Simulation summary

- ordered Ge0.25Sn0.75O2 (P312, no. 149): r2SCAN meta-GGA volume 22 Å³/atom